Pr₂PbGe₂S₈ (No. 9); DFT (r2SCAN); crystal density 4.57 g/cm^3; energy relative to competing phases -9 meV/atom [experiment: Pr2PbGe2S8 (trigonal, R-3c): density = 4.721 g/cm³ (calculated from X-ray cell)]